r2SCAN+rVV10//rev-vdW-DF2 predicts that the dissociation of adsorbed HCOOH into adsorbed HCOO and H on CO-precovered Ru(10-15) (8.9 CO per nm²) (slab area 1.35 × 10⁻¹⁴ cm² per cell) (remark: not checked against measurements; the layer rearranges into a higher form than its reference, and a lower one may exist; the search may have missed a lower arrangement of the layer) has a reaction energy (each species adsorbed separately) of -0.49 eV.
ωB97M-V/C-PCM//B3LYP-D4 with no outer waters and a literature proton hydration energy gives the acid–base equilibrium [La(H3SiO4)(H2O)7]²⁺ ⇌ H⁺ + [La(H3SiO4)(OH)(H2O)6]⁺ in aqueous medium (ligand, in any protonation state: silicate) (remark: the same calculation in ωB97M-V/SMD missed its lab check) a pKa at 25 °C of 6.4.
HSE06 gives N_O-Sc_Hf in ordered Hf0.5Zr0.5O2 (space group Pc, monoclinic) (ordered phase of the alloy, minimum-energy defect configuration at each q) (remark: its two charges lie on unlike sites or axes; not checked against measurements) a transition level above valence band (+2/+1) of 2.02 eV, a pressure coefficient of the transition level's height above the valence band (+2/+1) of 4 meV/GPa and a pressure coefficient of the transition level's depth below the conduction band (+2/+1) of 7 meV/GPa.
r2SCAN+rVV10 predicts that the reaction O-H* + AlMe2Cl → O-AlMeCl* + CH4 (first ligand exchange) on a-HfO2 slab with a surface OH concentration of 6.7 per nm² (simulation box cross-sectional area: 1.19 nm2) (remark: includes a rearrangement of the surface; one patch of a glass that a learned potential made; other bonds change too) has a zero-point correction to the adsorption energy before reaction of 0.08 eV.